DFT results

At the HSE06@PBE level, the (11-20) surface of 2H-SiC [P63mc] (6.2 Å film, hydrogen-capped) shows a valence band maximum below the vacuum level of 5.9 eV.
At the LDA level, the AlInAsP (11-20) surface [P3m1] (film thickness 8.2 Å) shows a valence band maximum below the vacuum level of 5.6 eV.
At the PBE level, the lanthanum yttriate (010) surface [P21/m] (film thickness 5.7 Å) shows a valence band maximum below the vacuum level of 3.9 eV.
At the PBEsol level, the zirconium titanate (100) surface [I-4m2] (film thickness 7.7 Å) shows a valence band maximum below the vacuum level of 6.8 eV.
According to HSE06@PBE, the boron nitride (110) surface [F-43m] (film thickness 11.5 Å) has a valence band maximum below the vacuum level of 7.6 eV.
According to HSE06, the HfSnS3 (010) surface [Pnma] (film thickness 5.5 Å) has a valence band maximum below the vacuum level of 6.3 eV.
When MgO (Fm-3m) is measured, the ionisation energy is 6.7 eV (MIES). According to LDA, the h-magnesia (10-10) surface [P63/mmc] (film thickness 15.1 Å) has a valence band maximum below the vacuum level of 5.6 eV.
According to LDA, the (0001) surface of alpha-Ga2O3 [R-3c] (4.5 Å film) has a valence band maximum below the vacuum level of 6.6 eV.